Compound, Symmetry, Case, Theory, Remark, Result
La3GeSe2, "C2/m, no. 12", "substitutional silicon impurity at the germanium site (Si(Ge)), 1 out of 5", HSE06 hybrid DFT, -, density of electronic states g(E) within roughly 0.4 eV on either side of the Fermi level 0.287 states/eV per atom
Hf4NbC4, "I4/m, no. 87", "substitutional molybdenum impurity at the niobium site (Mo(Nb)), 1 out of 4", r2SCAN meta-GGA, -, density of electronic states g(E) within roughly 0.4 eV on either side of the Fermi level 0.388 states/eV per atom
RhCo2Ni3Al6, "P4/mmm, no. 123", "neutral vacancy on the nickel sublattice (V(Ni)) (site 1 of 2), 48-atom supercell", r²SCAN+rVV10, -, density of electronic states g(E) within roughly 0.4 eV on either side of the Fermi level 0.366 states/eV per atom; electron spin polarization in an energy window around E_F 10.47 %; net spin magnetisation per cell 6.172 Bohr magnetons; maximum spin magnetic moment on a single atom 0.865 Bohr magnetons
Co2Al5, P63/mmc, "In substituting for Al (next to 10 Al and 3 Co), 1 in 20", r2SCAN meta-GGA, -, density of electronic states g(E) within roughly 0.4 eV on either side of the Fermi level 0.267 states/eV per atom
RuNi2Pt2Pd, "I-4m2, no. 119", -, HSE06 hybrid DFT, "doubtful: the cells may be in different spin or electronic states, so their differences needn't come from the stated change", density of electronic states g(E) within roughly 0.4 eV on either side of the Fermi level 0.549 states/eV per atom
Ca2Pd3AuGa4, "P-4m2, no. 115", "neutral palladium antisite on the gallium site (Pd(Ga)) (site 3 of 3), 30-atom supercell", HSE06 hybrid DFT, -, density of electronic states g(E) within roughly 0.4 eV on either side of the Fermi level 0.381 states/eV per atom
RuCo3CuAl3, "P4mm, no. 99", "substitutional zinc impurity at the aluminum site (Zn(Al)) (next to 8 Al, 4 Co, 1 Cu and 1 Ru), 1 out of 12", HSE12s, -, density of electronic states g(E) within roughly 0.4 eV on either side of the Fermi level 0.265 states/eV per atom; electron spin polarization in an energy window around E_F -14.92 %; net spin magnetisation per cell 21.59 Bohr magnetons; maximum spin magnetic moment on a single atom 2.382 Bohr magnetons
Ti2MoAl5, P4/mmm, "neutral Mo vacancy, 32-atom cell", DFT (PBEsol), -, density of electronic states g(E) within roughly 0.4 eV on either side of the Fermi level 0.668 states/eV per atom
Zr2Cu2P3, "P-1, no. 2", "substitutional oxygen impurity at the phosphorus site (O(P)) (next to 4 Cu and 3 Zr), 1 out of 12", GAM, -, density of electronic states g(E) within roughly 0.4 eV on either side of the Fermi level 0.383 states/eV per atom
MgCuSb, "Cmc21, no. 36", "neutral magnesium antisite on the copper site (Mg(Cu)), 24-atom supercell", r²SCAN+D4+SOC, -, density of electronic states g(E) within roughly 0.4 eV on either side of the Fermi level 0.179 states/eV per atom
Mn3FeCo2Ni10, Fmmm, "Ti substituting for Mn (site 1 of 2), 1 in 6", DFT (PBEsol), -, density of electronic states g(E) within roughly 0.4 eV on either side of the Fermi level 1.039 states/eV per atom; electron spin polarization in an energy window around E_F 0.84 %; net spin magnetisation per cell 35 Bohr magnetons; maximum spin magnetic moment on a single atom 3.044 Bohr magnetons
Ba8AuN2, "C2/m, no. 12", "substitutional strontium impurity at the barium site (Sr(Ba)) (6-fold site), 6.25% Sr-doped", AM05, -, density of electronic states g(E) within roughly 0.4 eV on either side of the Fermi level 0.581 states/eV per atom
HfFe4Al, "F-43m, no. 216", -, r2SCAN meta-GGA, -, density of electronic states g(E) within roughly 0.4 eV on either side of the Fermi level 0.735 states/eV per atom; electron spin polarization in an energy window around E_F -20.59 %; maximum spin magnetic moment on a single atom 2.234 Bohr magnetons
Hf3Zr3P2As2, Cm, -, DFT-LDA, -, density of electronic states g(E) within roughly 0.4 eV on either side of the Fermi level 0.609 states/eV per atom
Hf2Co5B4, "Fmmm, no. 69", -, rMS-RPBEl, -, density of electronic states g(E) within roughly 0.4 eV on either side of the Fermi level 0.470 states/eV per atom
ordered Ta0.2Nb1.8C, "P3m1, no. 156", "substitutional silicon impurity at the carbon site (Si(C)) (site 5 of 5), 6.67% Si-doped", HISS, -, density of electronic states g(E) within roughly 0.4 eV on either side of the Fermi level 0.250 states/eV per atom